Simulation summary

Task: estimate the rev-vdW-DF2 result for Al(N(CH3)2)2Br* on γ-TiAl(110) with Al termination.
Answer: shortest Al-Al bond length at the adsorbate/surface interface 2.78 angstrom, nearest surface Ti distance from adsorbate Al 2.86 angstrom, nearest surface Al distance from adsorbate N 2.01 angstrom, adsorbate Al–Br bond length 2.39 angstrom, adsorbate Al–N bond length 2.02 angstrom and adsorbate C–N bond length 1.48 angstrom